Calculated properties

r²SCAN+rVV10 gives a surface Ge atom (bonded to H and 2 Ge, and to Si of the adsorbate; 0.1 Å above the adsorbate-free surface's top heavy atom) beside reacted SiF2 (inserted into a surface Ge-Si bond) on H:Si0.5Ge0.5(100)-(2×1) with both atoms of every dimer singly H-terminated (surface coverage 0.82 nm⁻²) (remark: one random arrangement of the alloy; other products may be lower) a d(Ge–H) of 1.54 Å, a shortest Ge–Ge bond of 2.43 Å, a largest bonded Ge–Ge distance of 2.44 Å and a substrate–adsorbate bond distance d(Ge–Si) of 2.37 Å.